According to HSE06 hybrid DFT, P on Si's site next to interstitial H in ZrSiO4 (I41/amd) (charge -1, spin 1/2, about C1 symmetry, nucleus: Zr with 8 O at 2.20 to 2.36 Å, with the most spin) (remark: hardly checked against measurements for such a metal; this charge is never the stable one; much of the isotropic part may be the PAW potential's error; the isotropic part is numerically unsure by about 3 MHz; the orbital term is left out, and may be large; the isotropic part lacks core polarization) has an isotropic hyperfine parameter a for zirconium-91 of 162 MHz.

At the PBEsol on HSE06 geometries level, the complex formed by a tantalum substitutional on zirconium and a gallium substitutional on zirconium in m-zirconium(IV) oxide (charge -1, spin 1/2, about C1 symmetry, nucleus: Zr with 7 O at 2.04 to 2.28 Å, 3.42 Å from the atom with the most spin) (remark: hardly checked against measurements for such a metal; the isotropic part is numerically unsure by about 3 MHz; the isotropic part lacks core polarization) shows an isotropic hyperfine parameter a for zirconium-91 of -12.2 MHz.